PBEsol run on RuGe (Pm-3m) (remark: without LO-TO splitting) finished: highest Γ-point phonon frequency = 168 cm-1
RPA@PBEsol run on Fe2TaGe (Fm-3m, No. 225) (remark: doubtful: it includes the strain energy of another functional's geometry) finished: formation enthalpy = -0.18 eV/atom
r²SCAN+rVV10 run on Ca2Rh3Ni (R-3m, No. 166), +2% uniaxial strain parallel to [1-100] finished: electronic density of states near the Fermi level (within about 0.2 eV) = 0.805 states/eV per atom, strain energy per atom = 3.024 meV per atom, uniaxial stress (tension positive) = 2.946 GPa
AM05 run on Al4AsSb3 (Amm2, No. 38), at p = 3 GPa finished: calculated E_gap = 0.54 eV
SG4 run on Mn2FeNi (Pmm2) finished: vt (polycrystal) = 4.036 km s⁻¹, Debye temperature from elastic constants = 618.0 K
HSE06+D3(BJ) run on 1T-VS2 (P-3m1), +1.12% shear strain between [11-20] and [0001] finished: largest local spin magnetic moment μ_spin = 1.138 μ_B, strain energy per atom = 0.205 meV per atom, shear stress τ = 0.354 GPa
PBEsol run on SrLuAgSe3 (Cmcm, No. 63) (remark: without LO-TO splitting) finished: highest Γ-point phonon frequency = 187 cm-1
r2SCAN run on Ag3Al (P63/mmc) finished: unit cell dimension a = 5.755 Å, unit-cell parameter c = 4.643 Å, ρ = 8.743 g/cm3, average nearest-neighbor distance = 2.839 Å; vs lab value: Ag3Al (Mn type (cP20), P4332): density 8.7 g/cm³
r2SCAN run on HfPtSi (Pnma, No. 62) finished: compression modulus = 209 GPa
r²SCAN+rVV10 run on TaMn4Ru (F-43m, No. 216) finished: electronic density of states near the Fermi level (within about 0.2 eV) = 0.875 states/eV per atom
HSE06 run on KCsLiVTe4 (I-4, No. 82) finished: electron effective mass m* = 1.53 m_e
PET-OMat-S (machine-learned potential) run on V3Mo2 (R-3m), -2.25% uniaxial strain along [0001] finished: lowest zone-center optical phonon frequency (negative if imaginary) = 199.1 cm-1
PET-OMat-S (machine-learned potential) run on Pb2Si3 (C2/m, No. 12) finished: volume per atom = 27.7 A^3/atom
r2SCAN run on TiPt6Pd (P4/mmm), at 15 GPa finished: volume strain εV = -5.063 %
HSE06 run on Heusler FeCo2Ge (Fm-3m), +2.4% uniaxial strain along [110], other dimensions held finished: electronic density of states near the Fermi level (within about 0.2 eV) = 0.121 states/eV per atom, spin polarisation near the Fermi level = 97.35 %, largest local spin magnetic moment μ_spin = 3.319 μ_B, strain energy per atom = 6.871 meV per atom, uniaxial stress (tension positive) = 7.664 GPa
PBEsol run on YCuMg5 (P4/mmm, No. 123) finished: volume per atom = 22.4 A^3/atom
HSE06+D3(BJ) run on titanium tritelluride (P21/m, No. 11), at p = 2 GPa finished: volume per atom = 23.8 A^3/atom
HSE06 run on Rb6OTe2 (Fm-3m, No. 225), using the Cs6OTe2 cell parameters finished: calculated lowest direct band-gap energy E_dir = 1.825 eV
PBEsol run on Ta3Co4Rh (Cmmm, No. 65) finished: volume per atom = 13.2 A^3/atom
HSE06 run on Sn3Si2Ge4C3 (Cm) finished: volume per atom = 18.7 A^3/atom
HSE06 run on Cs3Au2I (Immm), -1% uniaxial strain along [001] finished: distance from Cs to its farthest first-shell neighbor = 3.866 Å, average transverse strain = 0.327 %
PBEsol run on ScAlN2 (P4/nmm), at 3 GPa finished: lowest zone-center optical phonon frequency (negative if imaginary) = 184.0 cm-1
r²SCAN+SOC run on MnCoSi4 (P4/mmm, No. 123), using the MnOsSi4 cell parameters finished: electronic density of states near the Fermi level (within about 0.2 eV) = 0.622 states/eV per atom
r2SCAN run on InGaP2 (Pmn21) finished: volume per atom = 22.9 A^3/atom